Calculated properties

When a W_Al center in ordered In0.25Al0.75P (space group P-43m) (ordered compound, μ_i set to the pure elements) is calculated with rev-vdW-DF2 with HSE06 band edges (remark: not checked against measurements), the formation energy for E_F in the middle of the band gap is 3.65 eV and the equilibrium charge state for a mid-gap Fermi level is 1 e.
When a Zn_i center in rhombohedral perovskite lanthanum aluminum oxide (using elemental reference phases for the atomic chemical potentials) is calculated with rev-vdW-DF2 with HSE06 band edges (remark: a lower state may be missing; not checked against measurements), the formation energy for E_F in the middle of the band gap is 5.88 eV and the equilibrium charge state for a mid-gap Fermi level is 2 e.
When Ir on Al's site in Ga3AlP4 (space group P-43m) (an ordered alloy, with the pure elements as reservoirs) is calculated with r²SCAN with HSE06 band edges (remark: not checked against measurements), the formation energy for E_F in the middle of the band gap is 2.55 eV and the equilibrium charge state for a mid-gap Fermi level is -1 e.
When an Au_i center in ordered Mg0.125Zn0.875Se (space group F-43m) (ordered compound, μ_i set to the pure elements) is calculated with HSE (remark: a lower state may be missing; not checked against measurements), the formation energy for E_F in the middle of the band gap is 1.99 eV, the equilibrium charge state for a mid-gap Fermi level is 1 e, the formation energy at the VBM for charge state +1 is 0.74 eV and the formation energy at the VBM for charge state 0 is 3.21 eV.
We ran r²SCAN+rVV10 with HSE06 band edges on an In_Sb center in BiSbTe3 (space group P2/m) (ordered compound, μ_i set to the pure elements) (remark: an unsure finite-size correction; not checked against measurements) and found that its formation energy for E_F in the middle of the band gap is -0.54 eV and its equilibrium charge state for a mid-gap Fermi level is 0.00 e.
We ran HSE on an Ag_Mg center in ordered Mg0.25Zn0.75Se (space group P-43m) (ordered compound, μ_i set to the pure elements) (remark: not checked against measurements) and found that its formation energy for E_F in the middle of the band gap is 2.84 eV, its equilibrium charge state for a mid-gap Fermi level is -1 e, its formation energy at the VBM for charge state +1 is 3.36 eV, its formation energy at the VBM for charge state 0 is 3.55 eV and its formation energy at the VBM for charge state -1 is 4.16 eV.
When C on As's site in Ga7AlAs8 (space group F-43m) (an ordered alloy, on the 16e site with 1 Al + 3 Ga neighbours at a mean 2.45 Å, with the pure elements as reservoirs) is calculated with rev-vdW-DF2 with HSE06 band edges (remark: not checked against measurements), the formation energy for E_F in the middle of the band gap is 1.78 eV and the equilibrium charge state for a mid-gap Fermi level is -1 e.
We ran r²SCAN with HSE06 band edges on a W_Si center in zircon-type hafnium(IV) silicate (dopant-favourable growth limit, (Δμ_W, Δμ_Si) = (-0.04, -3.03) eV with respect to the elements) (remark: not checked against measurements) and found that its formation energy for E_F in the middle of the band gap is 2.56 eV.
We ran rev-vdW-DF2 with HSE06 band edges on a Li_B center in Al7BN8 (space group Cm) (ordered compound, μ_i set to the pure elements) (remark: not converged with the cell's size; not checked against measurements) and found that its formation energy for E_F in the middle of the band gap is 0.57 eV and its equilibrium charge state for a mid-gap Fermi level is -2 e.
We ran HSE on an O_i center in Bi3SbTe6 (space group R-3m) (ordered compound, μ_i set to the pure elements) (remark: a lower state may be missing; not checked against measurements) and found that its formation energy for E_F in the middle of the band gap is -0.46 eV, its equilibrium charge state for a mid-gap Fermi level is 0.00 e, its formation energy at the VBM for charge state 0 is -0.46 eV and its formation energy at the VBM for charge state -2 is 0.58 eV.
When Bi on S's site in wurtzite CdS (space group P63mc) (with the pure elements as reservoirs) is calculated with HSE (remark: not checked against measurements), the formation energy for E_F in the middle of the band gap is 3.47 eV, the equilibrium charge state for a mid-gap Fermi level is 0.00 e, the formation energy at the VBM for charge state +3 is 1.33 eV, the formation energy at the VBM for charge state +1 is 2.56 eV, the formation energy at the VBM for charge state 0 is 3.47 eV and the formation energy at the VBM for charge state -1 is 4.92 eV.
When a F_i center in stibnite (antimony(III) sulfide) (using elemental reference phases for the atomic chemical potentials) is calculated with HSE (remark: a lower state may be missing; not checked against measurements), the formation energy for E_F in the middle of the band gap is -2.24 eV, the equilibrium charge state for a mid-gap Fermi level is -1 e, the formation energy at the VBM for charge state +1 is -2.65 eV and the formation energy at the VBM for charge state -1 is -1.32 eV.